Simulation summary

* NH<sub>2</sub>/NH-terminated amorphous Si<sub>3</sub>N<sub>4</sub> (4.3 NH<sub>2</sub>/nm², 4.3 NH/nm²), HfCl4 adsorbed on a full inhibitor layer of HCOOH (bound by HCOOH + NH2* → CHO2* + NH3; 4.3 per nm²), 10 Pa gas pressure, 1.16 nm² cell: transition-state theory on ωB97M-V//r2SCAN+rVV10 (remark: not checked against measurements; one patch of a glass that a learned potential made; the slab has a lower form; with estimated vibrations) log10 of the equilibrium fractional coverage by the intact molecule, ignoring reactions (250 °C) 0.0
* a-SiO<sub>2</sub> slab with 4.1 surface OH per nm², dichlorobis(cyclopentadienyl)hafnium adsorbed, 10 Pa gas pressure, 1.45 nm² cell: transition-state theory on ωB97M-V//r2SCAN+rVV10 (remark: not checked against measurements; one patch of a glass that a learned potential made; the reference surface relaxed to a lower form; the slab has a lower form) log10 of the equilibrium fractional coverage by the intact molecule, ignoring reactions (250 °C) -1.9
* bare W(110), bis(ethylcyclopentadienyl)ruthenium adsorbed on a full inhibitor layer of 3-hexyne (bound by hexyne → C6H9* + ½ H2; 3.4 per nm²), 1.48 nm² cell, gas at 10 Pa: transition-state theory on r2SCAN+rVV10 (remark: not checked against measurements; with estimated vibrations) log10 of the equilibrium fractional coverage by the intact molecule, ignoring reactions (250 °C) -7.9
* a-Al<sub>2</sub>O<sub>3</sub> slab with 7.2 surface OH per nm², iodoethane adsorbed, 10 Pa gas pressure, 1.11 nm² cell: transition-state theory on optB88-vdW//r2SCAN+rVV10 (remark: not checked against measurements; one patch of a glass that a learned potential made; the slab has a lower form) log10 of the equilibrium fractional coverage by the intact molecule, ignoring reactions (250 °C) -5.9
* clean (100) surface of TiN, MoOCl4 adsorbed on a full inhibitor layer of acetylacetone (enol) (bound by Hacac → C5H7O2* + ½ H2; 3.4 per nm²), less one molecule per cell,, 10 Pa gas pressure, 1.78 nm² cell: transition-state theory on optB88-vdW//r2SCAN+rVV10 (remark: not checked against measurements; its electronic state is in doubt; with estimated vibrations) log10 of the equilibrium fractional coverage by the intact molecule, ignoring reactions (400 °C) 0.0
* clean (0001) facet of Ru, (2,4-dimethylpentadienyl)(ethylcyclopentadienyl)ruthenium adsorbed on a full inhibitor layer of butanethiol (bound by BuSH → C4H9S* + ½ H2; 5.7 per nm²), 10 Pa gas pressure, 1.57 nm² cell: transition-state theory on optB88-vdW//r2SCAN+rVV10 (remark: not checked against measurements; with estimated vibrations) log10 of the equilibrium fractional coverage by the intact molecule, ignoring reactions (250 °C) -9.1
* hydroxylated monoclinic ZrO<sub>2</sub>(-111) facet bearing 4.5 bridging OH groups per square nanometer, bis(ethylcyclopentadienyl)ruthenium adsorbed, 10 Pa gas pressure, 1.33 nm² cell: transition-state theory on HSE06-D3(BJ)//r2SCAN+rVV10 (remark: not checked against measurements) log10 of the equilibrium fractional coverage by the intact molecule, ignoring reactions (250 °C) -2.1
* a-HfO<sub>2</sub> slab with 6.7 surface OH per nm², tetrakis(ethylmethylamido)hafnium adsorbed on a full inhibitor layer of acetylacetone (enol) (bound by Hacac + OH* → C5H7O2* + H2O; 3.3 per nm²), 10 Pa gas pressure, 1.19 nm² cell: transition-state theory on HSE06-D3(BJ)//r2SCAN+rVV10 (remark: not checked against measurements; crowded by its periodic images; one patch of a glass that a learned potential made; with estimated vibrations) log10 of the equilibrium fractional coverage by the intact molecule, ignoring reactions (250 °C) -9.5
* clean (110) facet of Mo, MoOF4 adsorbed on a full inhibitor layer of (dimethylamino)trimethylsilane (bound by SiMe3(NMe2) → SiC5H14N* + ½ H2; 2.0 per nm²), 10 Pa gas pressure, 1.54 nm² cell: transition-state theory on optB88-vdW//r2SCAN+rVV10 (remark: not checked against measurements; the inhibitors move aside, over an unknown barrier; with estimated vibrations) log10 of the equilibrium fractional coverage by the intact molecule, ignoring reactions (400 °C) 0.0
* clean (111) facet of Cu, tetrakis(dimethylamido)hafnium adsorbed on a full inhibitor layer of pivalic acid (bound by tBuCOOH → C5H9O2* + ½ H2; 3.4 per nm²), 10 Pa gas pressure, 1.48 nm² cell: transition-state theory on r2SCAN+rVV10 (remark: not checked against measurements; with estimated vibrations) log10 of the equilibrium fractional coverage by the intact molecule, ignoring reactions (250 °C) -10.1